Within SevenNet-l3i5 (machine-learned potential), a (11-20)-oriented surface of trigonal CuSnSb (No. 156) (thickness t = 6.1 Å) is found to have a surface energy of 0.30 J/m².
Measurements on YScO3 (phase not stated) find a band gap of 5.8 eV (film, co-sputtered on Ge). Within DSH, La substituting for Y in YScO3 (Pnma) (1 in 8) is found to have a calculated widest gap near the Fermi level of 7.700 eV and a calculated gap between filled and empty levels of 7.700 eV.
Mg_In (site 1 of 2) in trigonal In2GaAlAs4 (No. 156) (1 of 8 replaced) was studied in HSE06, where its calculated widest gap near the Fermi level equals 0.716 eV and its calculated gap between filled and empty levels equals 0.000 eV.
Within r2SCAN+SOC, a (100)-oriented surface of tetragonal Zr2TiGa2 (No. 127) (thickness t = 3.5 Å) is found to have a surface energy of 2.15 J/m².